{"compound": "C19H12O2S2", "space_group": "C2/c, monoclinic", "method": "r²SCAN + SOC", "r2SCAN-calculated gap including spin-orbit effects [eV]": 2.70}